We ran HSE06-D3(BJ)//r²SCAN+rVV10 on the reaction [C6H5N]H* + Hf(NMe2)4 → [C6H5N]Hf(NMe2)3* + HNMe2 (Hf(NMe2)4 = tetrakis(dimethylamido)hafnium) at a full inhibitor layer of aniline (bound by aniline → C6H6N* + H*; 1.7 per nm²), less one molecule per cell, on bare a-HfO2 (1.19 nm² supercell) (remark: not checked against measurements; one patch of a glass that a learned potential made; the reference layer relaxed to a lower form) and found that its transition-state level, with the zero of energy at the separated reactants is -1.95 eV, its reaction barrier from the adsorbed state is 1.38 eV, its reaction energy to the adsorbed products, relative to the separated reactants is -2.78 eV and its overall energy change of reaction from isolated reactants to isolated products is -2.17 eV.